{"formula": "CrNb3", "sg": "C2/m", "xc": "GGA-PBEsol", "lattice constant a [Å]": 5.563, "lattice constant b [Å]": 8.927, "lattice constant c [Å]": 3.160, "density [g/cm³]": 8.597, "mean distance to the nearest neighbour [Å]": 2.669, "mean distance from Nb to its 14 nearest neighbours [Å]": 2.933}